Simulation summary

We ran r2SCAN+rVV10 on the (111) cubic Fe3As surface [Pm-3m] (4.1 Å thick film) and found that its calculated band gap is 0.0 eV. We ran SG4 on a neutral Ru vacancy (next to 4 Al and 4 Ta) in TiTa2Ru6Al3 [P-3m1] (36-atom cell) and found that its electronic density of states near the Fermi level (within about 0.4 eV) is 0.497 states/eV per atom. When neutral V_{B} in orthorhombic SrIr2B2 [Fddd] (calculated in a cell of 30 atoms) is calculated with DFT-r2SCAN, the electronic density of states near the Fermi level (within about 0.4 eV) is 0.232 states/eV per atom. We ran DFT-r2SCAN on the (10-10) hexagonal CrRhAs surface [P-62m] (16.6 Å thick film) (remark: not the ground state) and found that its workfunction is 4.2 eV. We ran DFT-r2SCAN on Te_{Sb} in orthorhombic In4N2PSb [Amm2] (on 1 of 4 sublattice sites) and found that its ΔE_sub is -0.6 eV. When the (110) face of cubic tungsten (W) [Pm-3n] (4.4 Å thick film) is calculated with EAM (force field), the specific surface energy is 2.2 J m-2. In experiments on W (Im-3m), the mean surface energy is 2.9 J/m² (crystal-vapor). When tetragonal Ti3NbNi4 [I4mm] is calculated with DFT-r2SCAN, the cell volume per atom is 14 Å^3/atom. We ran DFT-r2SCAN on the (110) cubic HfMnIrRh surface [F-43m] (8.9 Å thick film) and found that its net magnetization is 1.1 μB per atom. We ran SCAN on the (110) orthorhombic Sr2HgAsSb surface [Cmc2_1] (8.8 Å thick film) and found that its IP is 3.0 eV. When In2TeSe [P2/m] is calculated with PET-MAD-S 1.6+D3(BJ) (machine-learned potential), the VRH shear modulus G is 13.27 GPa, the Young's modulus (Voigt–Reuss–Hill average) is 33.96 GPa, the max. Γ phonon freq. (computed cell) is 221.6 1/cm, the mixing energy relative to InTe and InSe in the R-3m structure is 9.42 meV/atom and the ν (Hill average) is 0.279. We ran DFT-PBEsol on neutral V_{Zn} (site 2 of 2) in rhombohedral BaSrZn2 [R3m] (28-atom supercell, referenced to the pure elements) and found that its formation enthalpy is 0.9 eV. When orthorhombic Ac4CoCl5 [Immm] is calculated with vdW-DF2, the electronic density of states near the Fermi level (within about 0.2 eV) is 0.414 states/eV per atom. When neutral V_{F} (2-fold site) in tetragonal Rb2KPdF6 [I4/m] (calculated in a cell of 30 atoms) is calculated with optB88-vdW, the electronic density of states near the Fermi level (within about 0.4 eV) is 0.268 states/eV per atom. We ran DFT-PBEsol on the (100) surface of Ni5In [Cmmm] (5.5 Å film) and found that its workfunction is 4.8 eV. We ran DFT-PBEsol on neutral V_{In} in tetragonal MgLaZnIn2 [I-4m2] (25-atom supercell, referenced to the pure elements) and found that its formation enthalpy is 0.7 eV. We ran DFT (LDA) on a sheet of HfTaS2Se2 (remark: doubtful: a missing or small moment may come from starting with too little spin, or none) and found that its calculated E_gap (HOMO-LUMO) is 0.000 eV. When the (11-20) surface of KCdSbCl6 [P312] (6.8 Å film) is calculated with N12 (remark: doubtful: it includes the strain energy of another functional's geometry), the specific surface energy is 0.0 J m-2. When the (10-10) hexagonal SrRuGe3 surface [P6_3/mmc] (10.6 Å thick film) is calculated with DFT-r2SCAN, the workfunction is 3.6 eV. We ran DFT-HSE06 on tetragonal Ni2Al3 [I4/mmm] and found that its calculated band gap is 0.0 eV. We ran r2SCAN+rVV10 on Al_{Co} (site 1 of 2) in Co3B2O6 kotoite (on 1 of 12 sublattice sites) (remark: not the ground state) and found that its ΔE_sub is -3.7 eV. We ran DFT-PBEsol on tetragonal BaIn2Sb [P4mm] and found that its electronic density of states near the Fermi level (within about 0.4 eV) is 0.300 states/eV per atom. When rhombohedral BaPd2Ga [R-3m] is calculated with DFT-PBEsol, the bulk modulus B_0 is 60 GPa. We ran DFT-PBEsol on the (110) cubic Fr3Bi surface [Fm-3m] (6.6 Å thick film) and found that its specific surface energy is 0.1 J m-2. When a neutral Y interstitial in Y6ZnGeN8 [P-42m] (32-atom cell) is calculated with DFT-PBEsol, the largest local spin magnetic moment μ_spin is 0.053 μ_B.